Computed values

Ir-Pt compound Ir2Pt (space group I4/mmm, No. 139), (100) surface plane, 6.8 Å thick by MS-B86bl → density of states within about 0.2 eV of the Fermi level 1.518 states/eV per atom
ZrPtIn (space group F-43m), (110) surface, 6.7 Å film by DFT (r2SCAN) → density of states within about 0.2 eV of the Fermi level 1.246 states/eV per atom